compound & symmetry & case & measured & functional & theoretical VBM–CBM gap [eV] \\
\hline
AlSb & F-43m & +2.4% biaxial strain in the (111) plane & unstrained AlSb (sphalerite, F-43m): band gap = 1.6 eV (298 K) & HSE06@PBE & 1.3 \\